[rev-vdW-DF2] the reaction cod* + O* → cyclo[CCH2CH2CHCHCH2CH2CH]* + OH* on Ir(211), cod: 1,5-cyclooctadiene (remark: this method missed its lab check): activation barrier from the separately adsorbed reactants = 1.58 eV
[optB88-vdW//rev-vdW-DF2] reaction of adsorbed Ta(CH₃)₂ with adsorbed H to form adsorbed Ta(CH₃) and CH₄ on the N-terminated (101̄1) surface of ε-TaN (remark: the same calculation in rev-vdW-DF2 missed its lab check; the saddle is only one stage's, and another may be higher; DFT didn't follow the whole path): activation barrier from the separately adsorbed reactants = 1.85 eV
[r2SCAN+rVV10//rev-vdW-DF2] elementary step CHCCHCCCH* + O* → CHCCCHCC* + OH* on Ru(101̄1) (remark: the same calculation in rev-vdW-DF2 missed its lab check): activation barrier from the separately adsorbed reactants = 1.67 eV
[RPBE//rev-vdW-DF2] the reaction Si2H6* + F* → SiH3SiH2* + HF* on Si-terminated NbSi2(10-12): activation barrier from the separately adsorbed reactants = 1.40 eV
[rev-vdW-DF2] the reaction Al(CH3)3* + CuCl* → Al(CH3)3Cl* + Cu* on Cu(111) (remark: this method missed its lab check; the path may rise further; a lower minimum lies just before the saddle; only an estimate, as no saddle converged; the top lies below the separated reactants or products): activation barrier from the separately adsorbed reactants = 0.08 eV
[r2SCAN+rVV10//rev-vdW-DF2] reaction of adsorbed cyclo[CCH₂CH(O)CHCHCH] with adsorbed O to adsorbed cyclo[CCHCH(O)CHCHCH] and OH on Mo(110) (remark: the same calculation in rev-vdW-DF2 missed its lab check): activation barrier from the separately adsorbed reactants = 1.53 eV
[rev-vdW-DF2] reaction Rh(MeCp)(chd)* + O* → Rh(cyclo[CH2CHCHCHCHCH])(MeCp)* + OH* on Rh(211), chd: 1,3-cyclohexadiene (remark: this method missed its lab check): activation barrier from the separately adsorbed reactants = 1.19 eV
[rev-vdW-DF2] elementary step CH₃C(CH₂)CH₃* + O* → CH₃C(CH₂)CH₂* + OH* on W(110) (remark: this method missed its lab check): activation barrier from the separately adsorbed reactants = 1.33 eV
[optB88-vdW//rev-vdW-DF2] reaction WO₂Cl₂* + SiI₃* → WO₂Cl* + SiClI₃* on the Si-terminated tetragonal WSi₂(112) surface (remark: the same calculation in rev-vdW-DF2 missed its lab check; only an estimate, as no saddle converged; further bonds break past the saddle): activation barrier from the separately adsorbed reactants = 1.21 eV
[RPBE//rev-vdW-DF2] the reaction Ti(N(CH3)2)2Cl2* + SiH3* → Ti(N(CH3)2)2Cl* + SiH3Cl* on Si-terminated C54-TiSi2(111): activation barrier from the separately adsorbed reactants = 1.25 eV
[RPBE//rev-vdW-DF2] AlH(CH₃)₂* + RhCl₃* → AlH(CH₃)₂Cl* + RhCl₂* on RhAl(110) (Al/Rh termination) (remark: a bond is so stretched that an adsorbate may be little more than its pieces; the saddle is only one stage's, and another may be higher; DFT didn't follow the whole path): activation barrier from the separately adsorbed reactants = 0.22 eV
[RPBE//rev-vdW-DF2] formation of HN(CH₃)₂* and Al* from Al(N(CH₃)₂)* and H* on the Al/Ni-terminated (110) surface of NiAl (remark: the saddle is only one stage's, and another may be higher; DFT didn't follow the whole path): activation barrier from the separately adsorbed reactants = 1.62 eV